Formula  Space group  Method  Wavelength (dip in reflectance) [nm]  Reflectance (dip in reflectance) [%]
hexagonal Y₂Mg₃Cu  P6₃/mmc, no. 194  r2SCAN meta-GGA  520  44
Y2ScRh4Ge3  P-4m2  r2SCAN meta-GGA  700  45
rhombohedral Sc₄Ni₂IrCu  R3̄m, no. 166  r2SCAN meta-GGA  400  31
tetragonal Y₃ZrIr₄  P4/mmm, no. 123  r2SCAN meta-GGA  430  35
hexagonal Sc₃CoGa₅  P6̄2m, no. 189  r2SCAN meta-GGA  480  48
cubic ScTiRuIr  F4̄3m, no. 216  r2SCAN meta-GGA  460  49
tetragonal Sc₂Pt₄GaSi₃  P4̄m2, no. 115  r2SCAN meta-GGA  510  42
monoclinic LiPdAu₂O₄  C2/m, no. 12  r2SCAN meta-GGA  420  30
monoclinic Y₆SbAs₂Se₃  C2/m, no. 12  r²SCAN+rVV10  720  8
monoclinic Sr₂Os₃B₅  C2, no. 5  r2SCAN meta-GGA  720  36
tetragonal SrCrCuAs₂  I4̄m2, no. 119  r2SCAN meta-GGA  410  31
Ba6AgAu5  Immm  r2SCAN meta-GGA  400  14
tetragonal Cu₄AuZn₅  P4/mmm, no. 123  r2SCAN meta-GGA  510  43
hexagonal CaNi₄Ga₆  P6̄m2, no. 187  r2SCAN meta-GGA  410  43
tetragonal NbNi₂Zn  P4/mmm, no. 123  r2SCAN meta-GGA  430  44
hexagonal La₃Se₅  P6₃/mcm, no. 193  r²SCAN+rVV10  710  19
Zr6CoSi2  P-62m  r2SCAN meta-GGA  410  45
tetragonal Ta₅Nb₄Mo  P4/mmm, no. 123  r2SCAN meta-GGA  550  47
NiMn2Se4  Fd-3m  r2SCAN meta-GGA  740  33
orthorhombic Mg₂CuZn₂  Pmmn, no. 59  r2SCAN meta-GGA  690  70
orthorhombic SrYGe₃  Cmcm, no. 63  r2SCAN meta-GGA  510  41
CaBe2Ge2-type LaPt₂Ge₂  -  r2SCAN meta-GGA  530  40
tetragonal Sr₂Cu₃AgP₄  P4̄m2, no. 115  r2SCAN meta-GGA  540  25
Nb3Ni2  I4/mmm  r2SCAN meta-GGA  740  57
Cu3Au-type VIr₃  -  r2SCAN meta-GGA  610  65
PrPdZn  P-62m  r2SCAN meta-GGA  420  43
SrLaPd2Sb2  P-3m1  r²SCAN+rVV10  470  32
tetragonal Ti₂VIr  P4/mmm, no. 123  r2SCAN meta-GGA  440  48
orthorhombic WRhPt  Imm2, no. 44  r2SCAN meta-GGA  670  59
rhombohedral Pt₃AlO₈  R3̄m, no. 166  r²SCAN+rVV10  670  15
hexagonal HoCuIn  P6̄2m, no. 189  r2SCAN meta-GGA  410  45
hexagonal Mg₄Al₃  P6/mmm, no. 191  r2SCAN meta-GGA  470  82